Simulation summary

| Compound | Case | Method | Remark | Result |
|---|---|---|---|---|
| Fe-substituted polar orthorhombic HfO2 with Fe on 18.8% of cation sites and 4.69% of the O sites vacant to compensate it | relaxed lattice parameters and positions (zero stress), one Hf26Fe6O61 SQS, no configurational averaging | r2SCAN+rVV10 | - | average Born effective charge of Fe 3.68 e; average Born effective charge of Hf 5.19 e; average Born effective charge of O -2.58 e |
| t-phase ZrO2 (P42/nmc) with 12.5% Fe (cation-site basis) and 3.12% compensating O vacancies (O-site basis) | relaxed lattice parameters and positions (zero stress), one Zr28Fe4O62 SQS, no configurational averaging | r2SCAN+rVV10 | the tetragonal cell is distorted, and is tetragonal only on average | average Born effective charge of Fe 3.56 e; average Born effective charge of Zr 5.41 e; average Born effective charge of O -2.67 e |
| monoclinic (P21/c) HfO2 with Fe on 6.25% of the cation sites and compensating vacancies on 1.56% of the O sites | stress-free, one quasi-random Hf30Fe2O63 cell | r2SCAN+rVV10 | - | average Born effective charge of Fe 3.61 e; average Born effective charge of Hf 5.13 e; average Born effective charge of O -2.56 e |